DFT results

With LDA on r2SCAN+rVV10 geometries, we obtain for a polar o-phase (Pca21) HfO2 (001) film with 6 layers of metal ions and vacuum on both sides (polar axis along c, 1×2 cell of 52 Å² with 2 In on Hf sites in the middle layers, 1 O vacancy, and 2 each of OH⁻ added on the positive face and H⁺ on the negative face) (remark: not checked against measurements) a solution energy (taking up bixbyite In2O3 and giving off monoclinic HfO2) of 0.176 eV per In.